Computed values

| crystal | space group | system | method | remark | result | measured |
|---|---|---|---|---|---|---|
| tetragonal germanium disulphide (GeS2) | #122 | Rh on the Ge site, 1 in 10 | r²SCAN0 | doubtful | calculated maximum gap around the Fermi energy 1.327 eV | undoped GeS2 (amorphous): optical gap = 3.15 eV |
| CaLa5S8 | I-4 | neutral S interstitial, 28-atom cell | optPBE-vdW | - | DOS within ~0.4 eV of EF 0.049 states/eV per atom | - |
| hexagonal Co3Sc2Si | #194 | (10-10) slab, 4.3 Å film | r2SCAN | - | DOS within ~0.2 eV of EF 0.748 states/eV per atom; maximum atom-resolved spin moment 1.797 μ_B | - |
| MnPtGe | P-6m2 | (11-20) surface, 8.5 Å film | HSE06 | - | calculated Eg 0.00 eV | - |
| monoclinic Au2ORb4 | #12 | - | optB88-vdW | - | calculated maximum gap around the Fermi energy 0.519 eV; calculated electronic gap between occupied and empty levels 0.519 eV | - |
| magnetite (triiron tetraoxide) | - | Si on the O site, 12.5% Si | MS1 | - | DOS within ~0.4 eV of EF 0.453 states/eV per atom; spin polarization around the Fermi energy -77.09 %; M_tot per cell 18 μ_B; maximum atom-resolved spin moment 3.930 μ_B | - |
| ScAg2ZnF7 | Imm2 | In substituting for Zn, 1 in 4 | PBEsol | - | calculated maximum gap around the Fermi energy 1.073 eV; calculated electronic gap between occupied and empty levels 0.000 eV | - |
| tetragonal IrTa4 | #87 | (101) slab, 9.0 Å film | r2SCAN | - | DOS within ~0.2 eV of EF 0.810 states/eV per atom | - |
| monoclinic AgBiSe3Sr | #11 | (010) slab, 8.4 Å film | PET-MAD-S 1.6 (machine-learned potential) | - | surface formation energy 0.49 J/m2 | - |
| rhombohedral SbSe2 | #166 | ultrathin sheet, 4 layers | PBEsol+D3(BJ) | doubtful: the result may have an error that comes from the set-up or the analysis | electron work function 5.35 eV | - |
| monoclinic AsTe2 | #12 | - | r2SCAN | - | minimum distance between any two atoms 2.594 angstrom | - |
| InMgPt | - | thin film exposing the (110) face, about 11 Å thick | WC | - | DOS within ~0.2 eV of EF 0.487 states/eV per atom | - |
| NiSiP2 | P3m1 | Sb substituting for Si, 1 in 9 | r2SCAN | - | cell parameter a 3.493 angstrom; unit cell dimension c 6.426 angstrom; mean distance between the dopant and its 4 nearest neighbours 2.529 angstrom; lattice volume change on a per-atom basis 1.724 % | - |
| In8P5Sb3 | Pm | - | r2SCAN | - | cell parameter a 8.724 angstrom; b lattice parameter 4.345 angstrom; unit cell dimension c 12.29 angstrom | - |
| rhombohedral InSc2Se | #166 | (11-20) slab, 5.4 Å film | PBEsol | - | surface formation energy 1.12 J/m2 | - |
| orthorhombic Co3CuNbTa | #38 | W on the Ta site, 1 in 6 | r2SCAN | - | cell parameter a 7.781 angstrom; b lattice parameter 4.725 angstrom; unit cell dimension c 8.224 angstrom; mean distance between the dopant and its 16 nearest neighbours 2.788 angstrom; lattice volume change on a per-atom basis -0.299 % | - |